| formula | case | method | remark | result |
|---|---|---|---|---|
| Ga vacancy with added 3 H near the interface of amorphous SiO2 on amorphous InGaZnO4 (model 2) | 2.4 Å into the amorphous InGaZnO4 from interface 1 | HISS | one site in one model; includes a wider rearrangement of the stack; an unsure charge correction; the same calculation in HSE06 missed its lab check | +4/0 CTL referenced to the VBM of amorphous InGaZnO4 1.48 eV |
| oxygen vacancy with incorporated sulfur near the interface between amorphous Al2O3 and the amorphous InGaZnO4 beneath it | 1.5 Å into the amorphous InGaZnO4 from interface 1 | r2SCAN | one site in one model; one charge is only metastable; the glass itself may hold the carrier; the same calculation in HSE06 missed its lab check | +2/+1 CTL referenced to the VBM of amorphous InGaZnO4 1.52 eV |